Simulation summary

With MACE-MPA-0 (machine-learned potential), we obtain for rhombohedral KScIn2Br6 in #146 (ordering with R3 symmetry, 60% of pairs unlike) (remark: doubtful: a label or description may not fit the structure that was computed) an E − E(R3 order, 100% unlike pairs) of -0.714 meV atom⁻¹.
Calculations on monoclinic Sr4CoNi3Ga8 in #8 with HSEsol yield a N(E) within ~0.4 eV of E_F of 0.429 states/eV per atom.
With HSE06 hybrid DFT, we obtain for cubic IrRhZnGa in #216 a calculated band gap E_g of 0.00 eV.
With GGA-PBEsol, we obtain for trigonal Hg2ZnSb2 in #156 (+1% biaxial strain parallel to (0001), zero out-of-plane strain) a N(E) within ~0.2 eV of E_F of 0.401 states/eV per atom, an energy relative to the unstrained structure of 1.731 meV atom⁻¹ and a mean biaxial stress (tension positive) of 1.145 GPa.